DFT results

At the r2SCAN+rVV10 level, Ba$_5$P$_3$Cl [P6$_3$/mcm, no. 193] shows a net magnetization of 0.00 μB/atom.